Calculated properties

Q: What does transition-state theory on rev-vdW-DF2//r2SCAN+rVV10 give for the reaction SiH4(g) + Cl* → SiH3* + HCl(g) (exchange with a surface group; the two bonds swap partners) at a surface Si atom on Si(001) surface with a 2×1 surface unit cell and Cl termination (2.36 nm² surface cell) (remark: not checked against measurements; other bonds change too)?
A: The log10 of the rate of crossing the barrier in s⁻¹ (from the gas at 1 Torr, per free site, 400 °C) is -9.7, the log10 of the rate of crossing the barrier in s⁻¹ (from the gas at 1 Torr, per free site, 600 °C) is -6.7, the log10 of the rate of crossing the barrier in s⁻¹ (from the gas at 1 Torr, per free site, 800 °C) is -4.8 and the log10 of the rate of crossing the barrier in s⁻¹ (from the gas at 1 Torr, per free site, 1000 °C) is -3.4.

Task: estimate the transition-state theory on ωB97M-V//r2SCAN+rVV10 result for the reaction O-Mo(NtBu)2(NMe2)* + NH3 → O-Mo(NtBu)2(NH2)* + HNMe2 (co-reactant's ligand exchange; following O-H* + Mo(NtBu)2(NMe2)2 → O-Mo(NtBu)2(NMe2)* + HNMe2; the grafted Mo is bonded to one O of the surface) on alpha-cristobalite SiO2 (101) surface, single silanol coverage 4.9 /nm² (1.63 nm² surface cell) (remark: r2SCAN+rVV10 missed its lab check on barriers; a higher saddle may lie on the way; a lower path may exist).
Answer: log10 of the rate of crossing the barrier in s⁻¹ (from the gas at 1 Torr, per free site, 100 °C) -4.9, log10 of the rate of crossing the barrier in s⁻¹ (from the gas at 1 Torr, per free site, 200 °C) -3.5, log10 of the rate of crossing the barrier in s⁻¹ (from the gas at 1 Torr, per free site, 300 °C) -2.5, log10 of the rate of crossing the barrier in s⁻¹ (from the gas at 1 Torr, per free site, 400 °C) -1.9, log10 of the rate constant of crossing the barrier in s⁻¹ (from the adsorbed state, 100 °C) -1.5 and log10 of the rate constant of crossing the barrier in s⁻¹ (from the adsorbed state, 200 °C) 1.3

Q: What does transition-state theory on RPBE//r2SCAN+rVV10 give for the reaction PH3(g) + H* → PH2* + H2(g) (exchange with a surface group; the two bonds swap partners) at a surface Ge atom next to Si on Si(001) surface with a 2×1 surface unit cell and H termination (2.36 nm² surface cell) (remark: not checked against measurements)?
A: The log10 of the rate of crossing the barrier in s⁻¹ (from the gas at 1 Torr, per free site, 400 °C) is -13.5, the log10 of the rate of crossing the barrier in s⁻¹ (from the gas at 1 Torr, per free site, 600 °C) is -9.6, the log10 of the rate of crossing the barrier in s⁻¹ (from the gas at 1 Torr, per free site, 800 °C) is -7.1 and the log10 of the rate of crossing the barrier in s⁻¹ (from the gas at 1 Torr, per free site, 1000 °C) is -5.4.